Calculations on the (001) face of Nd<sub>2</sub>Co<sub>2</sub>Al (No. 71) with r2SCAN (remark: on (001), with the saddle 0.12 eV below the gas) yield an energy barrier for dissociating gaseous N<sub>2</sub> on the surface (r²SCAN) of 0.00 eV.
With r2SCAN, we obtain for the (11-23) surface of Hf3O (R-3c) (remark: on (11−23), with the saddle 3.61 eV below the gas) an energy barrier for dissociating gaseous N<sub>2</sub> on the surface (r²SCAN) of 0.00 eV.